DFT results

crystal  symmetry  case  method  cell volume per atom [Å^3/atom]
HfO$_4$Sn  Cmmm  -0.5% [001] uniaxial strain  PBE  12.7
CdHgCo4O8  F-43m  -  CHGNet 0.3.0 (machine-learned potential)  11.0